DFT results

formula, system, method, remark, "log10 of the reaction probability per collision from the gas (300 °C, if the layer doesn't block it)"
"*MoO2Cl2 → *MoOCl2 + *O on NH*-precovered Mo(321), 12.6 NH* nm⁻²", surface cell area 1.11 nm², harmonic transition-state theory on optB88-vdW//rev-vdW-DF2, "the same calculation in rev-vdW-DF2 missed its lab check on clean surfaces' barriers; the barrier may be far too high, as the path may not begin at the reactant's lowest pose; the layer rearranges into a higher form than its reference, and a lower one may exist; the barrier may be far too high, as the top wasn't joined to the reactant; no saddle, as the path falls straight to the products; may be too fast, as any rise to the separated fragments isn't counted", 0.0
the reaction Ru(cymene)(tmm)* → Ru(cymene)* + tmm* on Ru(0001) precovered with 3.8 NH per nm², "1.59 nm² cell, cymene: p-cymene, tmm: trimethylenemethane", harmonic transition-state theory on RPBE//rev-vdW-DF2, "the path may rise further; only an estimate, as no saddle converged; may be too fast, as any rise to the separated fragments isn't counted", -30.3
reaction Si2H6* → 2 SiH3* on Ir(111) precovered with 2.5 Me-amd per nm², "1.61 nm² cell, Me-amd: N,N'-dimethylacetamidinate", harmonic transition-state theory on RPBE//rev-vdW-DF2, "the path may rise further; any barrier to entering the layer is left out; only an estimate, as no saddle converged", -18.7
dissociation of adsorbed SiH3Cl into adsorbed SiH2Cl and H on Co/Si-terminated CoSi(100) with 8.5 preadsorbed Cl atoms per nm², surface cell area 1.17 nm², harmonic transition-state theory on rev-vdW-DF2, this method missed its lab check on clean surfaces' barriers; the surface itself rearranges, -9.0